{"formula": "CoNiB2", "sg": "P21/m", "xc": "DFT-PBE", "remark": "doubtful: it includes the strain energy of another functional's geometry", "formation energy [eV/atom]": -0.3}